First-principles data

Measurements on MgSnO3 (phase not stated) find an optical gap of 3.38 eV (film, direct allowed, spray-deposited from 1:1 Mg:Sn solution, annealed at 500 C, Tauc plot).
Q: What does hybrid DFT (HSE06) give for MgSnO₃ [P4mm] (on the lattice of MgTiO3)?
A: The computed electronic band gap is 3.3 eV.

Q: What does HISS give for Fe4ZnGa3 [R-3m] (-1.6% uniaxial strain along [1-100])?
A: The computed electronic band gap is 0.0 eV.

Task: estimate the PET-OMat-S (machine-learned potential) result for La₃Fe₂Co₆Ni [R3̄m] (remark: without LO-TO splitting).
Answer: highest-frequency Γ mode without LO–TO splitting 251 cm^-1

Task: estimate the hybrid DFT (HSE06) result for Ta₅VRhNi [P1] (P1 order with 58% unlike pairs) (remark: doubtful: it includes the strain energy of another functional's geometry).
Answer: relative energy vs. Pmm2 ordering 2.797 meV atom⁻¹

Q: What does hybrid DFT (HSE06) give for Ta₅Cr₃ [P4/mmm]?
A: The computed electronic band gap is 0.0 eV.

Task: estimate the PET-OMAD-S (machine-learned potential) result for ordered Hf₀.₅Zr₀.₅Ag₄ [C2/m] (+1.2% uniaxial strain along [100]).
Answer: average volume per atom 18 Å³/atom

Q: What does TM give for gamma-TeO₂?
A: The mh* (harmonic average over directions) is 3.663 m_e.

Q: What does r²SCAN+D3(BJ) give for BaSb₅O₈ [P4/m]?
A: The density of states within about 0.4 eV of the Fermi energy is 0.166 states/eV per atom.

Task: estimate the DFT (LDA) result for full-Heusler MnCo₂Al (-0.75% biaxial strain in the (001) plane).
Answer: orbital moment of the most magnetic element 0.026 μ_B

Q: What does DFT (r2SCAN) give for Cd₆Au [R3̄]?
A: The computed electronic band gap is 0.0 eV.

Task: estimate the DFT-PBEsol result for WCr₂PtP [P4/mmm].
Answer: heat of formation 0.6 eV/atom

Q: What does DFT-PBEsol give for Pd₂NiIn [P4/mmm]?
A: The computed electronic band gap is 0.0 eV.

Q: What does DFT-PBEsol give for IrCoCu₂Al₆ [P3̄m1] (P-3m1 order with 0% unlike pairs)?
A: The density of states within about 0.4 eV of the Fermi energy is 0.291 states/eV per atom and the relative energy vs. P3m1 ordering is -1.472 meV atom⁻¹.

Q: What does r²SCAN+rVV10 give for C₉H₆CrO₃ [P2₁/m] (at 1 GPa)?
A: The computed min. direct gap is 3.342 eV.

Q: What does BEEF-vdW give for FeCoPd₄Ni₁₀ [C2/m] (-1% uniaxial strain along [010])?
A: The density of states within about 0.4 eV of the Fermi energy is 1.218 states/eV per atom, the spin polarization near EF is -57.45 % and the maximum site-projected spin moment is 2.739 μ_B.

Q: What does DFT (r2SCAN) give for Ba₂ScBiO₆ [Fm3̄m]?
A: The cell length a is 8.397 Å, the calculated density is 7.007 g/cc and the average nearest-neighbor distance ⟨dNN⟩ is 2.272 Å.

Q: What does DFT-PBEsol give for TaNbPt [Fmmm] (remark: without LO-TO splitting)?
A: The highest-frequency Γ mode without LO–TO splitting is 275 cm^-1.

Q: What does DFT (r2SCAN) give for BaMoPO6 [P-31c]?
A: The average volume per atom is 14 Å³/atom.

Q: What does PET-OMat-S (machine-learned potential) give for Mn₂Ga₃ [P3̄m1] (-1.2% biaxial strain in the (0001) plane)?
A: The total energy per atom referenced to zero strain is 2.945 meV atom⁻¹ and the mean in-plane normal stress in the tension-positive convention is -2.639 GPa.

Task: estimate the hybrid DFT (HSE06) result for CoAgBi₆ [R3̄].
Answer: average volume per atom 27 Å³/atom

Task: estimate the rev-vdW-DF2 result for H₂Mg₂O₃ [P3̄m1].
Answer: heat of formation -2.2 eV/atom

Q: What does EAM (force field) give for Ta₂Ni₃ [P4/nmm] (remark: doubtful: it relaxed to a cell whose proportions differ from the given one's by over 8%)?
A: The lowest optical-branch frequency at the BZ center (negative for an imaginary mode) is 45.97 cm^-1.

Task: estimate the DFT-PBEsol result for ordered NaRbTe₀.₅Se₀.₅ [Imma].
Answer: heat of formation -1.0 eV/atom

Task: estimate the r²SCAN+D3(BJ) result for monoclinic VTe₂ (+2% biaxial strain in the (010) plane, other dimensions held).
Answer: density of states within about 0.2 eV of the Fermi energy 0.566 states/eV per atom, total energy per atom referenced to zero strain 5.428 meV atom⁻¹ and mean in-plane normal stress in the tension-positive convention 1.731 GPa